Formula & Case & Functional & Zinc-67 nuclear quadrupole coupling constant (NQCC) [MHz] & η_Q & N↑ − N↓ in the atom's Voronoi cell [electrons] & Site-projected net spin of s character (PAW sphere) [electrons] & Atomic p spin population ρ_p (PAW sphere) [electrons] & d-projected spin magnetization within the atom's PAW sphere [electrons] \\
\hline
ZnO (zinc(II) oxide) & S_O–N_O, charge 0, spin 1/2, about Cs symmetry, nucleus: Zn with 3 O at 1.96 Å and 1 S at 2.29 Å, 5.22 Å from the atom with the most spin & HSE06 & 13.6 & 0.14 & 0.014 & 0.001 & 0.005 & 0.004 \\